Simulation summary

triclinic Zn₆Cd₃Se₃AsTe₅ (#1) (pair in the close arrangement) was studied in r²SCAN, where its minimum As–As separation equals 4.095 Å. monoclinic Zn₂Y₄Ge₂AsN₇ (#6) (far configuration) was studied in HSE, where its minimum As–As separation equals 5.667 Å. Within r²SCAN, monoclinic Cd₄Mg₄S₂AsTe₅ (#3) (intermediate pair configuration) is found to have a minimum As–As separation of 6.332 Å. monoclinic Sn₂Ge₂AsO₇ (#8) (intermediate pair configuration) was studied in GGA-PBEsol, where its minimum As–As separation equals 2.236 Å. hexagonal Zn₃La₃Mg₆AsP₈ (#189) (intermediate pair configuration) was studied in HSE, where its minimum As–As separation equals 7.097 Å.